Computed values

| compound | symmetry | theory | N(E) within ~0.2 eV of EF [states/eV per atom] | average band velocity magnitude at EF [10⁵ m/s] |
|---|---|---|---|---|
| monoclinic gold monoselenide | #12 | revPBE | 0.216 | 5.764 |